Computed values

dried a-SiO2 with strained, exposed Si atoms and 1.4 free OH groups per nm², surface Si atom (bonded to 3 O, and to F of the adsorbate; 1.2 Å below the adsorbate-free surface's top heavy atom) beside reacted HfF4 (split into F2Hf (on O) and 2 × F (on Si)), adsorbed at a surface density of 0.69 × 10¹⁴ per cm²
functional: PBEsol ΔSCF on r²SCAN+rVV10 geometries
remark: its lab check passed, but had no case like this; one small patch, and a learned potential made the glass; the surface is metastable, as it has a lower form; other products may be lower
core-level Si 2p3/2 binding energy (from the vacuum level of the adsorbate-free surface, calibrated to one measured line): 108.49 eV
core-level Si 2p3/2 binding-energy shift (relative to the substrate's own line): -0.08 eV

clean CoSi2(111) with the surface stacking sequence Si/Co/Si, surface Si atom (bonded to 3 Co and 3 Si, and to Cl of the adsorbate; 0.1 Å below the adsorbate-free surface's top heavy atom) beside reacted SiMe2Cl2 (split into C2H6ClSi (on Co) and Cl (on Co and Si)), adsorbed at a surface density of 0.91 × 10¹⁴ per cm²
functional: PBEsol ΔSCF on r²SCAN+rVV10 geometries
remark: its lab check passed, but had no case like this; other products may be lower
core-level Si 2p3/2 binding energy (from the Fermi level, calibrated to one measured line): 99.68 eV
core-level Si 2p3/2 binding-energy shift (relative to the substrate's own line): 0.10 eV

β-Si3N4(0001) with 6.0 OH and 6.0 NH per nm², surface Si atom (bonded to 4 N; 2.8 Å below the surface's top heavy atom; one of 9 alike)
functional: HSE06 ΔSCF on r²SCAN+rVV10 geometries
remark: its lab check passed, but had no case like this; the surface is metastable, as it has a lower form
core-level Si 2p3/2 binding energy (from the vacuum level, calibrated to one measured line): 107.29 eV

bare NiAl(110), Si atom (bonded to 2 H and 2 N, and to 2 Ni of the surface) of intact adsorbed SiH2(NMe2)2, coverage 1.08 per nm²
functional: r²SCAN ΔSCF on r²SCAN+rVV10 geometries
remark: its lab check passed, but had no case like this
core-level Si 2p3/2 binding energy (from the Fermi level, calibrated to one measured line): 100.97 eV